Within MACE-MPA-0 (machine-learned potential), SrCa3Zn2N4 in Amm2 is found to have a bulk modulus B_0 of 78 GPa.

Within MACE-MPA-0 (machine-learned potential), La4HfZr3O14 in R-3m is found to have a bulk modulus B_0 of 166 GPa.

HfSnSe2S2 in Cm was studied in MACE-MPA-0+D3(BJ) (machine-learned potential), where its bulk modulus B_0 equals 33 GPa.

Within MACE-MPA-0 (machine-learned potential), CoPtNi2Si4 in P21/m is found to have a bulk modulus B_0 of 173 GPa.

Mg3ZnSe2S2 in P4/mmm was studied in PBEsol, where its bulk modulus B_0 equals 76 GPa.

Zr4TiCN4 in Immm was studied in PET-OMAD-S (machine-learned potential), where its bulk modulus B_0 equals 239 GPa.

CsCl-type FeTi was studied in PET-OMat-S (machine-learned potential), where its bulk modulus B_0 equals 183 GPa.

Ga3AlAsP2Sb in Pmm2 was studied in PET-OMat-S (machine-learned potential), where its bulk modulus B_0 equals 62 GPa.

Within r2SCAN, Pb4Te2SSe in Pmmm is found to have a bulk modulus B_0 of 47 GPa.

Hg4Te3Se in P-43m was studied in PET-MAD-S 1.6+D3(BJ) (machine-learned potential), where its bulk modulus B_0 equals 42 GPa.

Within PET-OMat-S (machine-learned potential), WMoGe2Si2 in C2/m is found to have a bulk modulus B_0 of 183 GPa.

NaLiTa2O6 in R3 was studied in MACE-MPA-0 (machine-learned potential), where its bulk modulus B_0 equals 71 GPa.

Within r2SCAN+D3(BJ), BaSrZn2O2S2 in Amm2 is found to have a bulk modulus B_0 of 73 GPa.

Sc2In2AlN5 in R3m was studied in PET-OMat-S (machine-learned potential), where its bulk modulus B_0 equals 187 GPa.

Within PET-OMat-S (machine-learned potential), Sr2SbVO6 in Pm is found to have a bulk modulus B_0 of 70 GPa.

TiW4 in C2/m was studied in EAM (force field), where its bulk modulus B_0 equals 240 GPa.